We ran HSE06 hybrid DFT on hexagonal ordered MgSe<sub>0.75</sub>S<sub>0.25</sub> (P6<sub>3</sub>mc) (remark: doubtful: it includes the strain energy of another functional's geometry) and found that its mixing enthalpy with respect to P63mc MgSe and P63mc MgS is 3.467 meV per atom.
When cubic Y<sub>2</sub>Ni<sub>6</sub>B (Fm-3m) is calculated with HSEsol, the electronic DOS in a window of about ±0.2 eV centered on the Fermi energy is 0.660 states/eV per atom.
When orthorhombic YAlB (Cmcm) (using the YAlC cell parameters) is calculated with DFT (PBEsol), the calculated E<sub>g</sub> is 0.00 eV.
When CoNiAgIr (Pmm2) (-0.5% uniaxial strain along [010]) is calculated with vdW-DF-cx, the magnetization M is 0.67 μ_B/atom.
When hexagonal close-packed Ti is calculated with DFT (PBEsol), the basal-plane resistivity scaling figure of merit (ρ<sub>0λ</sub>) is 12.30 10⁻¹⁶ Ω m² and the ρλ product along [001] is 9.786 10⁻¹⁶ Ω m².
We ran DFT (PBEsol) on orthorhombic PtCd<sub>5</sub> (Cmmm) and found that its ρ<sub>calc</sub> is 11.17 g cm⁻³, its nearest-neighbor distance averaged over all atoms is 2.932 Å, its cell parameter a is 4.213 Å, its lattice constant b is 12.70 Å, its unit-cell edge length c is 4.209 Å and its mean Cd-site bond distance (CN = 12) is 2.990 Å.
We ran DFT (PBEsol) on orthorhombic Mg<sub>4</sub>Al (Immm) and found that its elastic Debye temperature θ<sub>D</sub> is 424.4 K.
When Hf8CuRuRh2 (I4/mmm) is calculated with PET-MAD-S 1.6 (machine-learned potential), the heat of formation is -0.49 eV per atom.
When Ta3ZrC4 (P-6m2) is calculated with DFT (PBEsol), the K<sub>0</sub> is 308 GPa.
We ran HSE12s on rhombohedral KGaC<sub>2</sub>O<sub>6</sub> (R-3) and found that its calculated smallest valence-to-conduction band gap at the same k-point is 7.122 eV.
We ran HSE06 hybrid DFT on triclinic Na<sub>3</sub>InI<sub>5</sub>Cl (P1) and found that its calculated E<sub>g</sub> is 2.56 eV.
When MgZrIrCu (F-43m) is calculated with MS2, the electronic DOS in a window of about ±0.2 eV centered on the Fermi energy is 0.642 states/eV per atom and the mean Fermi speed is 4.297 10⁵ m/s.
When ScPt5Al2 (I4/mmm) (on the lattice of YPt5Al2) is calculated with PET-OMat-S (machine-learned potential) (remark: without LO-TO splitting), the maximum zone-center phonon frequency (no LO-TO splitting) is 319 cm-1.
We ran SCAN on BaHfIrAl (F-43m) (remark: doubtful: the gap is so narrow that the bands may be crossed or inverted) and found that its calculated E<sub>g</sub> is 0.11 eV.
When orthorhombic RbSnH (Ama2) is calculated with PET-OMAD-S (machine-learned potential), the K<sub>0</sub> is 13 GPa.
When COSe (R3m) (on the lattice of COS) is calculated with HSE06+D3, the calculated E<sub>g</sub> is 5.08 eV.
We ran DFT (PBEsol) on orthorhombic KNbS<sub>3</sub> (Amm2) (remark: without LO-TO splitting) and found that its maximum zone-center phonon frequency (no LO-TO splitting) is 415 cm-1.
We ran r2SCAN meta-GGA on VCrB2 (Amm2) (at 10 GPa) and found that its lowest ω<sub>opt</sub>(Γ) (< 0 if imaginary) is 285.6 cm-1.
When trigonal ordered ScIn<sub>0.5</sub>Ga<sub>0.5</sub>O<sub>3</sub> (P-3m1) is calculated with MACE-MPA-0 (machine-learned potential), the polycrystalline shear modulus in the Voigt-Reuss-Hill approximation is 41.90 GPa, the Hill-averaged Young's modulus is 114.8 GPa, the elastic tensor component C<sub>11</sub> is 221.8 GPa, the elastic tensor component C<sub>12</sub> is 182.9 GPa, the elastic tensor component C<sub>13</sub> is 76.34 GPa and the elastic tensor component C<sub>33</sub> is 231.9 GPa.
We ran DFT (PBEsol) on Ti2GaN (R3m) and found that its calculated E<sub>g</sub> is 0.00 eV.
When orthorhombic CaLaIrCu (Amm2) is calculated with MS1, the atomic volume is 23.5 Å3/atom.
When Ti2HgI2Br2 (C2/m) is calculated with HISS, the calculated smallest valence-to-conduction band gap at the same k-point is 0.397 eV.
We ran DFT-LDA on hexagonal CsScTe<sub>2</sub> (P6<sub>3</sub>/mmc) and found that its hole effective mass (harmonic mean over directions) is 0.312 m_0, its polycrystalline shear modulus in the Voigt-Reuss-Hill approximation is 20.23 GPa, its Hill-averaged Young's modulus is 51.06 GPa, its elastic tensor component C<sub>11</sub> is 55.40 GPa and its elastic tensor component C<sub>12</sub> is 22.49 GPa.
When rhombohedral AlB<sub>3</sub>As<sub>4</sub> (R3m) (at p = 10 GPa) is calculated with r2SCAN meta-GGA, the electronic DOS in a window of about ±0.2 eV centered on the Fermi energy is 0.050 states/eV per atom.